r2SCAN meta-GGA predicts that fcc Ir(100) with 7.6 N atoms per nm², deposited at random and annealed (mean of 2 samples, 118 Å² surface cell) has a mean Ir-N bond length between added atoms and the substrate of 1.92 Å.